Calculated properties

According to harmonic transition-state theory on rev-vdW-DF2, the reaction AlH(hfac)* → Al(hfac)* + H* on Ru(0001) (hfac: hexafluoroacetylacetonate) (remark: this method missed its lab check on barriers) has a log10 of the forward rate constant in s⁻¹ (200 °C) of 12.8, a log10 of the forward rate constant in s⁻¹ (300 °C) of 12.8, a log10 of the forward rate constant in s⁻¹ (400 °C) of 12.9 and a log10 of the backward rate constant in s⁻¹ (300 °C, per site at unit coverages) of 10.6.
At the harmonic transition-state theory on rev-vdW-DF2 level, the decomposition of surface-bound CH3C(C)CH2 to surface-bound CH3C(C)CH and hydrogen adatom on Mo(110) (remark: this method missed its lab check on barriers) shows a log10 of the forward rate constant in s⁻¹ (200 °C) of 9.9, a log10 of the forward rate constant in s⁻¹ (300 °C) of 10.5, a log10 of the forward rate constant in s⁻¹ (400 °C) of 11.0 and a log10 of the backward rate constant in s⁻¹ (300 °C, per site at unit coverages) of 4.4.